Calculated properties

[TM] monoclinic Zn2CdTe3 in Cc, substitutional Tl impurity at the Cd site (TlCd), 1 in 6 (remark: doubtful: the moment doesn't fit the electron count, so bands are partly filled on this k-mesh): total magnetic moment per cell = 0.636 Bohr magnetons, largest local spin magnetic moment μ_spin = 0.111 Bohr magnetons
[EV93] monoclinic YBaF5 in C2/c, substitutional Cd impurity at the Y site (CdY), 1 in 4: total magnetic moment per cell = 1.001 Bohr magnetons, largest local spin magnetic moment μ_spin = 0.124 Bohr magnetons
[RS-DDH] hexagonal CdTe, substitutional vanadium impurity at the Cd site, 1 in 18: total magnetic moment per cell = 3 Bohr magnetons, largest local spin magnetic moment μ_spin = 2.590 Bohr magnetons
[LDA+U] tavorite-type HFeSO5, neutral vacant O site (VO) (site 2 of 3), 32-atom cell (remark: not the ground state): total magnetic moment per cell = 20 Bohr magnetons, largest local spin magnetic moment μ_spin = 4.402 Bohr magnetons
[MGGAC] rhombohedral B4PAsSb2 in R3m, neutral vacant Sb site (VSb) (site 2 of 2), 32-atom cell: total magnetic moment per cell = 1.002 Bohr magnetons, largest local spin magnetic moment μ_spin = 0.335 Bohr magnetons
[r²SCAN] MgNiP2O7 in C2, neutral O vacancy (site 3 of 4), 33-atom cell: total magnetic moment per cell = 6 Bohr magnetons, largest local spin magnetic moment μ_spin = 1.739 Bohr magnetons
[PBEsol+U] cubic FeTl2LiF6 in Fm-3m, neutral vacant F site (VF), 40-atom cell: total magnetic moment per cell = 19 Bohr magnetons, largest local spin magnetic moment μ_spin = 4.192 Bohr magnetons
[r²SCAN] monoclinic TiZrSr2O6 in C2/m, substitutional Ag impurity at the Sr site (AgSr), 1 in 6: total magnetic moment per cell = 1 Bohr magnetons, largest local spin magnetic moment μ_spin = 0.370 Bohr magnetons
[r²SCAN+D4] tetragonal Al2Se2Te in I41md, substitutional As impurity at the Se site (AsSe), 1 in 16: total magnetic moment per cell = 1 Bohr magnetons, largest local spin magnetic moment μ_spin = 0.349 Bohr magnetons
[HSE] huntite-type Al3EuB4O12, substitutional F impurity at the O site (FO) (site 2 of 3), 1 in 24: total magnetic moment per cell = 13 Bohr magnetons
[PBEsol+SOC] rock-salt SrO in Fm-3m, substitutional vanadium impurity at the Sr site, 1 in 16: total magnetic moment per cell = 3 Bohr magnetons, largest local spin magnetic moment μ_spin = 2.458 Bohr magnetons, magnitude of the largest atomic orbital magnetic moment = 0.043 Bohr magnetons
[LDA+U] α-NiMoO4 in C2/m, Re substituting for Mo (site 2 of 2), 1 in 4: total magnetic moment per cell = 7 Bohr magnetons, largest local spin magnetic moment μ_spin = 1.668 Bohr magnetons
[r²SCAN+D4] monoclinic CdCs2I4 in P21/m, substitutional Al impurity at the Cd site (AlCd), 1 in 4: total magnetic moment per cell = 1 Bohr magnetons, largest local spin magnetic moment μ_spin = 0.339 Bohr magnetons
[GGA-PBEsol] InAlAsSb in R3m, Sn substituting for Sb (next to 1 Al and 3 In), 1 in 8 (remark: doubtful: the moment doesn't fit the electron count, so bands are partly filled on this k-mesh): total magnetic moment per cell = 0.630 Bohr magnetons, largest local spin magnetic moment μ_spin = 0.087 Bohr magnetons
[r²SCAN-L] orthorhombic perovskite TiBaO3, substitutional Ir impurity at the Ti site (IrTi), 25% Ir: total magnetic moment per cell = 1 Bohr magnetons, largest local spin magnetic moment μ_spin = 0.539 Bohr magnetons
[r²SCAN+D3(BJ)-ATM] ZnO2 in Pa-3, Zr substituting for Zn, 1 in 16: total magnetic moment per cell = 2 Bohr magnetons, largest local spin magnetic moment μ_spin = 0.178 Bohr magnetons
[DFT-LDA] orthorhombic SnCa2O4 in Imma, substitutional In impurity at the Sn site (InSn), 1 in 4 (remark: doubtful: the moment doesn't fit the electron count, so bands are partly filled on this k-mesh): total magnetic moment per cell = 0.647 Bohr magnetons, largest local spin magnetic moment μ_spin = 0.079 Bohr magnetons
[GGA-PBEsol] rhombohedral TbKS2 in R-3m, substitutional Sr impurity at the Tb site (SrTb), 1 in 7: total magnetic moment per cell = 37 Bohr magnetons, largest local spin magnetic moment μ_spin = 5.941 Bohr magnetons
[PBE0-1/3] Ga6PAs3Sb2 in C222, neutral Sb vacancy, 24-atom cell (remark: doubtful): total magnetic moment per cell = 0.500 Bohr magnetons, largest local spin magnetic moment μ_spin = 0.092 Bohr magnetons
[HSE] monoclinic Ga6NP2As3 in C2, neutral As interstitial (As_i), 36-atom cell (remark: doubtful): total magnetic moment per cell = 1 Bohr magnetons
[GGA-PBEsol] 3R β-CuCNS in R3m, Co substituting for Cu, 12.5% Co: total magnetic moment per cell = 1.999 Bohr magnetons, largest local spin magnetic moment μ_spin = 1.579 Bohr magnetons
[TASK] pyrite-type PbO2, substitutional Mg impurity at the Pb site (MgPb), 25% Mg: total magnetic moment per cell = 2 Bohr magnetons, largest local spin magnetic moment μ_spin = 0.244 Bohr magnetons
[r²SCAN] InAlSe3, As substituting for Se (next to 3 Al) in a sheet, 8.33% As (remark: doubtful: the moment doesn't fit the electron count, so bands are partly filled on this k-mesh): total magnetic moment per cell = 0.778 Bohr magnetons, largest local spin magnetic moment μ_spin = 0.122 Bohr magnetons
[TPSSh] In5As3S3 in Pm, Zn substituting for In (next to 4 As), 1 in 15 (remark: doubtful): total magnetic moment per cell = 0.000 Bohr magnetons, largest local spin magnetic moment μ_spin = 0.000 Bohr magnetons
[r²SCAN] rhombohedral ordered Ga0.375Al0.625P in R3m, neutral vacant Ga site (VGa) (site 3 of 3), 48-atom cell (remark: doubtful: the moment doesn't fit the electron count, so bands are partly filled on this k-mesh): total magnetic moment per cell = 0.750 Bohr magnetons, largest local spin magnetic moment μ_spin = 0.391 Bohr magnetons
[GGA-PBEsol] rhombohedral BaB2SnO6 in R-3, substitutional Ga impurity at the Sn site (GaSn), 1 in 4: total magnetic moment per cell = 0.998 Bohr magnetons, largest local spin magnetic moment μ_spin = 0.076 Bohr magnetons
[GGA-PBEsol] triclinic Al3In2PAs4 in P1, neutral As interstitial (As_i), 30-atom cell (remark: doubtful): total magnetic moment per cell = 0.486 Bohr magnetons, largest local spin magnetic moment μ_spin = 0.084 Bohr magnetons
[DFT-LDA] rhombohedral SnIn2MgO6 in R3, neutral Mg on the Sn site (MgSn), 40-atom cell: total magnetic moment per cell = 2 Bohr magnetons, largest local spin magnetic moment μ_spin = 0.236 Bohr magnetons
[GAM] orthorhombic Ga2GeO5 in Pnnm, substitutional Cd impurity at the Ga site (CdGa) (6-fold site), 1 in 8 (remark: doubtful: the moment doesn't fit the electron count, so bands are partly filled on this k-mesh): total magnetic moment per cell = 0.547 Bohr magnetons, largest local spin magnetic moment μ_spin = 0.131 Bohr magnetons
[GGA-PBEsol] Zr6S3Se8Cl, isolated sheet, middle pair (remark: doubtful): total magnetic moment per cell = 0.001 Bohr magnetons, pair binding energy (negative = bound) = 0.212 eV
[r²SCAN+rVV10] Cd2HfSnO6 in R3, In substituting for Sn, 1 in 4 (remark: doubtful: the moment doesn't fit the electron count, so bands are partly filled on this k-mesh): total magnetic moment per cell = 0.855 Bohr magnetons, largest local spin magnetic moment μ_spin = 0.064 Bohr magnetons
[Hartree-Fock] monoclinic AgScP2O7 in C2, neutral Cu interstitial defect (Cu_i), 33-atom cell (remark: doubtful: a missing or small moment may come from starting with too little spin, or none): total magnetic moment per cell = 0.000 Bohr magnetons, largest local spin magnetic moment μ_spin = 0.044 Bohr magnetons